compound & space group & case & method & formation energy [eV per atom] \\
\hline
LaNi2Ge2 & I4/mmm & - & DFT (r2SCAN) & -0.70 \\
Mg3NiO4 & Pm-3m & - & DFT-PBE & -2.19 \\
Be4OF6 & P42/nmc & - & r²SCAN+rVV10 & -3.38 \\
Nb2Ni2In & Cmmm & spin-unpolarized & DFT (r2SCAN) & -0.17 \\
SmTe2 & P4/nmm & - & r²SCAN+rVV10 & -1.45 \\
MnNb2O6 & P4_2/mnm & - & r²SCAN+U & -2.82 \\
Pt2CoGa & P4/mmm & - & DFT (r2SCAN) & -0.41 \\
Er3Cu4Sn4 & Immm & - & DFT-PBE & -0.48 \\